Calculated properties

Formula & Space group & Case & Functional & Remark & Result \\
\hline
β-Ga2O3 & C2/m & Be on Ga's site next to S on O's site, charge 0, spin 1/2, on the Ga site with 4 O at a mean 1.84 Å and the O site with 3 Ga at a mean 1.91 Å, about Cs symmetry, nucleus: O with 1 Be at 1.61 Å and 2 Ga at 1.84 to 1.93 Å, 2.81 Å from the atom with the most spin, mean of 2 alike & HSE & this charge is never the stable one & isotropic ¹⁷O hyperfine constant A$_{iso}$ -10.6 MHz; ¹⁷O dipolar hyperfine coupling T (A∥ = a$_{iso}$ + 2T) -8.08 MHz; ¹⁷O nuclear quadrupole coupling e²Qq/h 5.32 MHz; nuclear quadrupole coupling asymmetry η 0.43; integrated spin magnetization in the atom's Voronoi volume 0.046 electrons; net s-electron spin within the atom's projector augmented-wave sphere 0.002 electrons \\
MoF$_{2}$* + H* → MoF* + HF* on Si-terminated Mo$_{5}$Si$_{3}$(110) & - & - & rev-vdW-DF2 & this method puts whole depositions too far uphill & energy of reaction with all species adsorbed separately 1.03 eV \\
second transition state in the aqueous cleavage of the Si-O bond of Si(OH)2-O in the ring Si(OH)2O(SiH2O) (a cluster model of strained SiO2) by H2F3⁻ & - & 3 further explicit waters, etchant at 1 mol/L, associative path; at this point: Si-O breaks and H transfer & B3LYP-D4/C-PCM & - & Si(central)–O(leaving) bond length 2.006 Å; imaginary frequency (absolute value) 391 cm-1 \\
H/NbSi$_{2}$(10$\bar{1}$2) (adatom, Si-terminated surface, preadsorbed SiCl at 3.9 nm⁻²) & - & 1.53 nm² cell & r2SCAN+rVV10//rev-vdW-DF2 & the same calculation in rev-vdW-DF2 missed its lab check on clean surfaces & ΔE$_{form}$, H$_{2}$(g) reference -0.11 eV; change in E$_{ads}$ with respect to the pristine surface (positive = less strongly bound) 0.43 eV \\
reaction HfCl* → Hf* + Cl* on the Hf/N-terminated HfN(100) surface & - & - & harmonic transition-state theory on rev-vdW-DF2 & this method missed its lab check on barriers & log10 of the rate constant of the forward reaction in s⁻¹ at 200 °C 4.3; log10 of the rate constant of the forward reaction in s⁻¹ at 300 °C 5.8; log10 of the rate constant of the forward reaction in s⁻¹ at 400 °C 6.8; log10 of the reverse rate coefficient in s⁻¹ per surface site at 300 °C, for unit coverages of the reacting species 10.5 \\
(111) surface of CaF$_{2}$ & - & reaction Ca(OCH3)* + F* + CH3OH(g) → Ca(OCH3)2* + HF(g) at a top Ca atom (originally bonded to 7 F), 1.52 nm² cell & HSE06-D3(BJ)//r2SCAN+rVV10 & not checked against measurements & reaction energy for uptake of the ligand 0.70 eV \\
θ-tantalum nitride & - & Ta-vacancy-assisted migration of Ta-site Pt, path: the lowest for long-range travel within one plane & GGA-PBEsol & not checked against measurements & migration barrier 3.56 eV; pressure derivative of the migration barrier, dE_m/dP 2.7 Å3; rate of change of the diffusion barrier with equibiaxial tensile strain in the (001) plane -168 meV/%; lowest (signed) strain coefficient of the migration energy among orientations, under uniaxial tension along [100] -103 meV/%; upper limit over orientations of the slope of hopping barrier versus tensile strain, uniaxial loading along [100] 28 meV/% \\
strontium- and tin-codoped wurtzite GaN, with 8.33% and 8.33% of cation sites occupied, respectively & - & stress-free, one quasi-random Ga40Sr4Sn4N48 cell & HSE & not checked against measurements & a lattice parameter 3.275 Å; c-axis length 5.293 Å \\
In$_{2}$O$_{3}$(111) (bixbyite, Ia-3, clean surface) & - & etch step CCl4(g) → CCl3 (near the surface, with no covalent bond to it) + Cl (on 2 In), where the CCl3 is held as a cation (CCl4 breaking its C-Cl bond), 1.78 nm² cell & RPBE//r2SCAN+rVV10 & not checked against measurements & activation energy from the adsorbed state 0.47 eV; transition-state energy relative to the separated reactants 0.73 eV; reverse activation barrier 0.23 eV; overall forward barrier (maximum energy rise between any two states in reaction order) 0.73 eV \\
zinc- and hafnium-codoped wurtzite Al$_{0.67}$Sc$_{0.33}$N, with 4.17% and 4.17% of cation sites occupied, respectively & - & stress-free, one quasi-random Al28Sc16Hf2Zn2N48 cell, uniform polarization reversal through the layered hexagonal structure & GGA-PBEsol & not checked against measurements & polarisation switching barrier 34.7 meV per formula unit; energy of the polarization-reversed state with respect to the starting state, for a fixed dopant arrangement 7.1 meV per formula unit; switched charge density along c divided by two (P$_{s}$) 102.1 μC/cm2 \\
Si$_{52}$N$_{56}$H$_{16}$ model of Si-rich a-SiN:H with 13% hydrogen content & - & reaction Si-Si + HCl → Si-Cl + H-Si of one molecule with one Si-Si bond, at one 2.41 Å bond picked as typical, with the attacked Si bonded to 1 H, 2 N and 1 Si, and the leaving Si to 3 N and 1 Si at angles of 107°, 110° and 111° to the bond & r2SCAN+rVV10 & barely checked against measurements; the glass is a bond-switching model; other bonds change too; probably about 0.2 eV too low, to judge by coupled cluster on molecules & transition state energy E$_{TS}$ (referenced to the free gas and pristine glass) 2.26 eV; activation energy E$_{a}$ from the lowest-energy pre-reaction state at the bond 0.70 eV \\
missing O atom near the interface of a SiO$_{2}$ film on Si(110) & - & 2.6 Å into the amorphous SiO2 from interface 2, at a site bonded to 2 Si & TASK & one site in one model; one charge is only metastable; the carrier is trapped on other atoms nearby; its rebonding leaves an atom further out short of a bond; the same calculation in HSE06 missed its lab check & energy of the +2/+1 charge transition level above the valence-band maximum of silicon -0.06 eV; energy of the +1/0 charge transition level above the valence-band maximum of silicon -1.43 eV \\
bare Au(111) surface & - & gain peak (mostly the symmetric C-H stretch of CH3 bonded to Si) in the infrared difference spectrum (after less before, reacting groups only, field normal to the surface, 20 cm-1 line width) of the step SiMe3(NMe2) → SiMe3* + NMe2*, 1.2 nm² cell & r2SCAN+rVV10 & not checked against measurements; the real surface's full reconstruction is left out; the product may have lower forms & height-matched single-line IR intensity gained per simulation cell 39 km/mol \\
germanium dangling bond back-bonded to three O atoms with an Br atom added, near the interface of GeO$_{2}$ on germanium(001) & - & 3.6 Å into the amorphous GeO2 from interface 2 & r²SCAN & one site in one model; shallow levels aren't counted; a lower structure may be missing & defect charge stable across the Ge bandgap 0.00 e \\
a free-standing (100) film of 8 cation layers cut from tetragonal (P42/nmc) Hf0.5Zr0.5O2 & - & indexed on a 3.6 × 3.6 × 5.2 Å cell, Hf and Zr in alternate planes, with 1 × (3 O replaced by 2 N) on each face per 37 Å² cell & HSE06 on r2SCAN+rVV10 geometries & not checked against measurements; it may have no barrier to the lower form; only metastable; the k-mesh can miss a band edge & IP (surface with the higher vacuum level) 6.19 eV; ionization potential (IP) at the face with the lower vacuum level 5.95 eV; electron affinity referenced to the higher of the slab's two vacuum levels 1.82 eV; electron affinity of the surface with the lower vacuum level 1.58 eV; computed energy band gap (counting any surface states) 4.37 eV \\
vanadium on Mo's site in free-standing monolayer MoSi2N4 & - & - & dielectric-dependent range-separated hybrid r2SCAN & such values missed their lab check & acceptor ionization energy (-1/0) 1.00 eV; acceptor level (-1/0) below E$_{c}$ 1.85 eV; Fermi-level position of the 0/-1 charge-state transition, with the vacuum level as zero -5.03 eV \\
an As vacancy near the interface of Al2O3 on As-terminated GaAs(001) & - & 9.4 Å into the GaAs from interface 1, the upper As-terminated (001) face of GaAs against Al2O3, at a site bonded to 4 Ga & HISS & one site in one model; the defect moves or rebonds away from this site; not converged with the cell's size; the same calculation in HSE06 missed its lab check & (-1/-3) charge transition level above the VBM of GaAs 1.12 eV \\
S-for-Si substitution at the coincidence interface of Ru(0001) on tetragonal MoSi$_{2}$(110) & - & substituting on the most open Si site, one solute atom per 1.24 nm², matched at 7:19 surface cells, rotated by 4.2°, Ru strained by 1.6% and 1.3% & r²SCAN & not checked against measurements; an idealized interface, with no sites tried inside the Ru & segregation energy from substitutional solution in the MoSi$_{2}$ bulk (negative when the solute is bound) -0.56 eV \\
α-gallium nitride & - & (Li$_{Ga}$–F$_{i}$) defect complex, net spin 0 μB at charge -1 and 1 μB at charge -2 & HSE & - & generalized coordinate change ΔQ, charge states -1/-2 5.93 amu^½ Å; maximum ionic displacement between the -1 and -2 charge states 1.22 Å \\
Si(111) with a full top-site F termination (one F per top Si atom) after adsorbing 10.4 F per nm² & - & removal of one surface atom as SiF4(g), 1.15 nm² cell & HSE06//r2SCAN+rVV10 & not checked against measurements; a rebuilt layer, which a real surface needn't reach; an upper bound & lowest-energy removal cost among the sites examined, any ligands taken off the surface 0.19 eV \\
cleavage of the Ge–Se bond by HCl in water for the GeH$_{2}$(OH)-SeGeH$_{3}$ cluster model of GeSe & - & 3 further explicit waters, etchant at 1 mol/L, its parts already together, associative path & ωB97M-V/SMD//B3LYP-D4 & this method missed its lab check; no saddle was found, so a constrained structure stands in for it & electronic energy of TS1 (Ge–Cl bond formation) relative to the isolated reactants 0.2 kJ/mol \\
interstitial O near the interfaces of the HfO$_{2}$/SiO$_{2}$ stack on Si(001) & - & 2.7 Å into the amorphous SiO2 from interface 2, the first interface of SiO2 with HfO2, bonded to 2 Si at charge -1, bonded to 2 Si at charge -2 & HSE & one site in one model; its rebonding leaves an atom further out short of a bond; not converged with the cell's size; this method missed its lab check & offset ΔQ of the potential energy minima in the configuration coordinate diagram, -1/-2 2.6 amu^½ Å \\
reaction Ti(CH3)Cl3* → Ti(CH2)Cl3* + H* on Al-terminated γ-TiAl(110) precovered with 8.8 H per nm² & - & 1.37 nm² cell & r2SCAN+rVV10//rev-vdW-DF2 & the same calculation in rev-vdW-DF2 missed its lab check on clean surfaces' barriers; the slab's lower magnetic state isn't used & transition-state level on the energy profile, with the gas-phase reactant as zero -1.19 eV; change in apparent activation energy relative to the clean surface, both measured from the gas phase -0.15 eV \\
Al(CH$_{3}$)I on the Al-terminated (110) surface of D0₂₃ ZrAl$_{3}$ & - & - & RPBE//rev-vdW-DF2 & the same calculation in rev-vdW-DF2 missed its lab check; some starts fell apart, so it may be short-lived & formation energy relative to Al(s), CH$_{4}$(g), HI(g) and H$_{2}$(g) -1.03 eV \\
reaction AlH(N(CH3)2)2* → AlH(N(CH3)2)* + N(CH3)2* on Al-terminated NiAl(100) & - & - & optB88-vdW//rev-vdW-DF2 & this method puts whole depositions too far uphill & energy of reaction with all species adsorbed separately 0.14 eV \\
Ta & Im-3m & Ge on Ta's site at the ⟨100⟩ edge dislocation, Burgers vector ⟨100⟩, line along ⟨011⟩, glide plane (011), one defect per 9.3 Å of line & GGA-PBEsol & - & nearest-neighbor distance of Ge at the dislocation core 2.64 Å; Loewdin partial charge of the germanium atom at the dislocation core -0.41 e; core-centre distance of the minimum-energy site 1.3 Å; Voronoi excess volume of its most favourable core site before segregation -9.6 % \\
boron phosphide (BP) & F$\bar{4}$3m & N_P substitutional defect at a 30° Shockley partial with P core, Burgers vector 1/6⟨112⟩, line along ⟨110⟩, glide plane (111), core structure: glide set, with its core atoms paired along the line, one defect per 12.8 Å of line & HSE06 on r2SCAN geometries & not checked against measurements; includes the potential of a charged line, which depends on the cell & core-site defect level (0/-1) above bulk E$_{v}$ 0.83 eV; core-site defect level (-1/-2) above bulk E$_{v}$ 1.09 eV \\
transition state of the gas-phase abstraction Ru(PhEt)(chd) + F → Ru(cyclo[C(CH2CH2)CHCHCHCHCH])(chd) + HF & - & doublet path; PhEt: ethylbenzene, chd: 1,3-cyclohexadiene & ωB97X-D3(BJ) & - & imaginary frequency ν‡ (absolute value) 1314 cm-1; Hirshfeld charge of the first reactant fragment 0.37 e; integrated spin density on the atoms of reactant 1 0.97 \\
Ge3N4 & P63/m & β-Si3N4-type structure, in shear on (0001) along [-12-10], other stresses relaxed & RPBE & not checked against measurements & γ$_{eng}$ at τ$_{peak}$ 23.6 % \\
B at the Σ11 (113)[1$\bar{1}$0] symmetric tilt grain boundary in bcc W & - & one solute atom per 1.00 nm² & GGA-PBEsol & only its sign in r2SCAN was checked against measurements & Rice-Wang ΔW$_{sep}$ per solute, most favorable free-surface site on either side of the fracture (< 0 embrittling) 0.75 eV \\
In-Ga-Zn oxide (amorphous, 1:3:6 metal atomic ratio) & - & O atom (bonded to 1 Ga and 2 Zn; 2.52 Å from the defect) at interstitial H (charge -1; as a hydroxyl; nearest metals Ga at 2.3 Å, Zn at 2.3 Å, Zn at 2.6 Å, Zn at 2.7 Å and Zn at 2.8 Å) & r²SCAN & such values missed their lab check; a learned potential made the glass; metals trap two of the electrons, and in HSE06 such forms are almost never as stable as charge +1 & ¹⁷O C_Q 4.48 MHz; asymmetry parameter of the nuclear quadrupole interaction 0.80 \\
reaction Pt(CH$_{3}$)F$_{5}$* + H* → PtF$_{5}$* + CH$_{4}$* on the Pt(111) surface & - & - & RPBE//rev-vdW-DF2 & this method puts whole depositions too far uphill & energy of reaction with all species adsorbed separately 0.21 eV \\